Calculated properties

r2SCAN+rVV10 predicts that a surface Si atom (bonded to 4 Ni and Si, and to P of the adsorbate; 0.1 Å above the adsorbate-free surface's top heavy atom; one of 2 alike) beside intact adsorbed PCl3 on bare NiSi(010), in the setting Pnma, whose b is the shortest axis (coverage 0.89 per nm²) (remark: the thin slab distorts; the surface is metastable, as it has a lower form; at best metastable, as a reacted form is lower) has a shortest bond length Si-Ni of 2.28 Å, a longest bond length Si-Ni of 2.42 Å, a bond length Si-Si of 2.49 Å and a bond length Si-P (to the adsorbate) of 2.39 Å.